DFT results

| crystal | symmetry | case | method | result |
|---|---|---|---|---|
| InHf3N2 | P63/mmc | (0001) surface | the study of adsorption in HSE06 (starting from r2SCAN's structures) | adsorption energy E_ads of N at the HSE06 level -3.42 eV |
| B2 GaNi | - | (110) surface, slab: large | the study of adsorption in HSE06 (starting from r2SCAN's structures) | adsorption energy E_ads of N at the HSE06 level 1.13 eV; adsorption energy E_ads of O at the HSE06 level 0.89 eV; HSE06 adsorption energy of N relative to that of O 0.244 eV |